With transition-state theory on r²SCAN+rVV10, we obtain for butanal adsorbed on amorphous Si3N4 with 4.3 NH2 and 4.3 NH per nm² (1.16 nm² cell, gas at 10 Pa) (remark: not checked against measurements; one patch of a glass that a learned potential made; the slab has a lower form) a log10(equilibrium coverage) of the molecularly adsorbed species at 250 °C, as a fraction of sites and with reactions neglected of -6.8.
Calculations on H2 adsorbed on a full inhibitor layer of acetic acid (bound by AcOH + OH* → C2H3O2* + H2O; 3.9 per nm²) on amorphous Ta2O5 with 4.7×10¹⁴ OH/cm² (1.27 nm² slab cell, gas phase at 10 Pa) with transition-state theory on ωB97M-V//r²SCAN+rVV10 (remark: r2SCAN+rVV10 missed its lab check on layers' densities and losses; one patch of a glass that a learned potential made; the reference surface relaxed to a lower form; the slab has a lower form) yield a log10(equilibrium coverage) of the molecularly adsorbed species at 250 °C, as a fraction of sites and with reactions neglected of -7.5.
Calculations on tricarbonyl(trimethylenemethane)ruthenium adsorbed on a full inhibitor layer of 2,2,6,6-tetramethyl-3,5-heptanedione (enol) (bound by Hthd + OH* → C11H19O2* + H2O; 1.4 per nm²) on amorphous SiO2 with 4.1×10¹⁴ OH/cm² (1.45 nm² slab cell, gas phase at 10 Pa) with transition-state theory on optB88-vdW//r²SCAN+rVV10 (remark: not checked against measurements; one patch of a glass that a learned potential made; the reference layer relaxed to a lower form; the slab has a lower form; with estimated vibrations) yield a log10(equilibrium coverage) of the molecularly adsorbed species at 250 °C, as a fraction of sites and with reactions neglected of -7.2.
Calculations on HfCl4 adsorbed on a full inhibitor layer of (dimethylamino)trimethylsilane (bound by SiMe3(NMe2) + H* → SiC3H9* + C2H7N; 2.7 per nm²) on amorphous Al2O3 with 7.2×10¹⁴ OH/cm² (1.11 nm² slab cell, gas phase at 10 Pa) with transition-state theory on rev-vdW-DF2//r²SCAN+rVV10 (remark: not checked against measurements; one patch of a glass that a learned potential made; the slab has a lower form; with estimated vibrations) yield a log10(equilibrium coverage) of the molecularly adsorbed species at 250 °C, as a fraction of sites and with reactions neglected of -9.7.
Calculations on bis(dimethylamino)dimethylsilane adsorbed on amorphous TiO2 with 4.1×10¹⁴ OH/cm² (1.46 nm² slab cell, gas phase at 10 Pa) with transition-state theory on HSE06-D3(BJ)//r²SCAN+rVV10 (remark: not checked against measurements; one patch of a glass that a learned potential made) yield a log10(equilibrium coverage) of the molecularly adsorbed species at 250 °C, as a fraction of sites and with reactions neglected of -5.2.
Calculations on tetrakis(dimethylamido)hafnium adsorbed on a full inhibitor layer of methanesulfonic acid (bound by MeSO3H → CH3SO3* + ½ H2; 6.1 per nm²), less one molecule per cell, on bare W(110) (1.48 nm² cell, gas at 10 Pa) with transition-state theory on optB88-vdW//r²SCAN+rVV10 (remark: not checked against measurements; its electronic state is in doubt; with estimated vibrations) yield a log10(equilibrium coverage) of the molecularly adsorbed species at 250 °C, as a fraction of sites and with reactions neglected of -6.8.
With transition-state theory on optB88-vdW//r²SCAN+rVV10, we obtain for RuO4 adsorbed on a full inhibitor layer of butanethiol (bound by BuSH → C4H9S* + ½ H2; 5.7 per nm²) on pristine Ru(0001) (1.57 nm² slab cell, gas phase at 10 Pa) (remark: not checked against measurements; each molecule is taken to wait as the bound ion; it binds more strongly between the inhibitors; the adsorbed precursor is ionized, so this holds only at about one per cell; with estimated vibrations) a log10(equilibrium coverage) of the molecularly adsorbed species at 250 °C, as a fraction of sites and with reactions neglected of -0.8.
Calculations on tetrakis(dimethylamido)hafnium adsorbed on a full inhibitor layer of bis(dimethylamino)dimethylsilane (bound by SiMe2(NMe2)2 + H* → SiC4H12N* + C2H7N; 1.7 per nm²), less one molecule per cell, on amorphous HfO2 with 6.7×10¹⁴ OH/cm² (1.19 nm² slab cell, gas phase at 10 Pa) with transition-state theory on HSE06-D3(BJ)//r²SCAN+rVV10 (remark: not checked against measurements; one patch of a glass that a learned potential made; with estimated vibrations) yield a log10(equilibrium coverage) of the molecularly adsorbed species at 250 °C, as a fraction of sites and with reactions neglected of -0.1.
With transition-state theory on rev-vdW-DF2//r²SCAN+rVV10, we obtain for Mo(CO)6 adsorbed on a full inhibitor layer of benzenethiol (bound by PhSH → C6H5* + S* + ½ H2; 2.0 per nm²) on pristine Mo(110) (1.54 nm² slab cell, gas phase at 10 Pa) (remark: not checked against measurements; with estimated vibrations) a log10(equilibrium coverage) of the molecularly adsorbed species at 250 °C, as a fraction of sites and with reactions neglected of -9.4.
With transition-state theory on rev-vdW-DF2//r²SCAN+rVV10, we obtain for H2 adsorbed on pristine Cu(111) (0.88 nm² slab cell, gas phase at 10 Pa) (remark: this method missed its lab check on desorption) a log10(equilibrium coverage) of the molecularly adsorbed species at 250 °C, as a fraction of sites and with reactions neglected of -6.7.
Calculations on tricarbonyl(trimethylenemethane)ruthenium adsorbed on a full inhibitor layer of trimethoxy(propyl)silane (bound by Si(nPr)(OMe)3 + H* → SiC5H13O2* + CH4O; 2.3 per nm²) on hydroxylated monoclinic ZrO2(-111) with 4.5 bridging OH nm⁻² (1.33 nm² slab cell, gas phase at 10 Pa) with transition-state theory on rev-vdW-DF2//r²SCAN+rVV10 (remark: not checked against measurements; with estimated vibrations) yield a log10(equilibrium coverage) of the molecularly adsorbed species at 250 °C, as a fraction of sites and with reactions neglected of -10.7.
Calculations on MoO2Cl2 adsorbed on a full inhibitor layer of (dimethylamino)trimethylsilane (bound by SiMe3(NMe2) + H* → SiC3H9* + C2H7N; 3.4 per nm²) on amorphous InGaZnO4 with 6.9×10¹⁴ OH/cm² (1.16 nm² slab cell, gas phase at 10 Pa) with transition-state theory on rev-vdW-DF2//r²SCAN+rVV10 (remark: not checked against measurements; one patch of a glass that a learned potential made; the slab has a lower form; with estimated vibrations) yield a log10(equilibrium coverage) of the molecularly adsorbed species at 400 °C, as a fraction of sites and with reactions neglected of -11.4.
With transition-state theory on optB88-vdW//r²SCAN+rVV10, we obtain for H2O adsorbed on a full inhibitor layer of butanethiol (bound by BuSH → C4H9S* + ½ H2; 5.6 per nm²) on clean (100)-oriented TiN surface (1.78 nm² slab cell, gas phase at 10 Pa) (remark: r2SCAN+rVV10 missed its lab check on layers' densities and losses; includes a rearrangement of the surface) a log10(equilibrium coverage) of the molecularly adsorbed species at 250 °C, as a fraction of sites and with reactions neglected of -6.9.
With transition-state theory on optB88-vdW//r²SCAN+rVV10, we obtain for H2 adsorbed on a full inhibitor layer of ethanol (bound by EtOH + OH* → C2H5O* + H2O; 5.6 per nm²) on Cu2O(100) with 5.6 bridging OH/nm² (model of native copper oxide) (1.43 nm² slab cell, gas phase at 10 Pa) (remark: r2SCAN+rVV10 missed its lab check on layers' densities and losses) a log10(equilibrium coverage) of the molecularly adsorbed species at 250 °C, as a fraction of sites and with reactions neglected of -6.6.